V_O with 2 added F near the m-HfO2(001)/a-SiO2 interface, 6.2 Å into the a-SiO2 from interface 1 by HSE (remark: one site in one model; shallow levels aren't counted) -> stable charge across the gap of monoclinic HfO2 0.00 e